Simulation summary

compound; system; theory; remark; result
a-SiO₂ (F coverage: 4.1 nm⁻²); reaction F* + HfCp(NMe2)3 → NMe2* + Hf(C5H5)F(NMe2)2 (HfCp(NMe2)3 = (cyclopentadienyl)tris(dimethylamido)hafnium), 1.45 nm² periodic slab, gas held at 10 Pa; transition-state theory on ωB97M-V//r2SCAN+rVV10; "r2SCAN+rVV10 missed its lab check on sticking probabilities; a higher saddle may lie on the way; a lower path may exist; one patch of a glass that a learned potential made; the slab has a lower form"; "log10 of the net rate per site in s⁻¹, ignoring competing reactions (150 °C) 4.1; log10 of the net rate per site in s⁻¹, ignoring competing reactions (250 °C) 3.9; log10 of the net rate per site in s⁻¹, ignoring competing reactions (350 °C) 2.9; log10 of the net rate per site in s⁻¹, ignoring competing reactions (450 °C) 2.0"
a-InGaZnO₄ at a low density of 4.75 g/cm³; O atom (bonded to 2 In and 2 Ga at 1.86 to 2.19 Å), pristine, quenched model 5; HSE06 on r2SCAN geometries; "such values missed their lab check; a learned potential made the glass; the sign means little, as η is near 1"; quadrupole coupling C_Q of ¹⁷O -2.43 MHz
clean Mo(110); ordered monolayer of the thiol C11H22S (R-SH → RS* + ½ H2, R = undec-10-enyl), Γ = 4.77 molecules nm⁻², 1/cell; optB88-vdW on rev-vdW-DF2 geometries; "not checked against measurements; noisy by about 0.05 eV"; work function of the uncoated surface 4.85 eV
elementary step CH₃OH* → CH₂OH* + H* over Ru(101̄5) in the presence of 1.8 adsorbed PhEt molecules per nm²; 1.69 nm² cell, PhEt: ethylbenzene; RPBE//rev-vdW-DF2; the clean surface's cell may differ in width; energy of the transition state less that on the clean surface, both relative to the gas 0.60 eV
Cl₂/chlorinated m-HfO₂(1̄11) with 2.3 terminal + 6.9 bridging Cl nm⁻²; non-dissociative adsorption, θ = 0.76 nm⁻²; RPBE-D3//r2SCAN+rVV10; not checked against measurements; adsorption energy (negative if bound) -0.24 eV